1. BaCa2Zn2Ge2 in R-3m: r2SCAN formation energy -0.48 eV/atom
2. monoclinic beryllium arsenide (BeAs2) in P21/c: r2SCAN bulk modulus 71 GPa
3. Ca5Cu2Zn in I4/mcm: r2SCAN width of hyperbolic range 0.00 eV, mean interband ε2 from 800 to 2500 nm 36
4. monoclinic Ti4Ta4Mo3 intermetallic in C2/m: r2SCAN states at Fermi level with spin-orbit coupling 0.97 per eV per atom